Simulation summary

CaAl2O4 (P21/m), -2.4% uniaxial strain along [100]
functional: PBEsol
static dielectric constant: 10